Calculated properties

* Pd5ZnAs [P4/mmm], on the lattice of Pd5ZnP: PBEsol density of states within about 0.2 eV of the Fermi level 0.404 states/eV per atom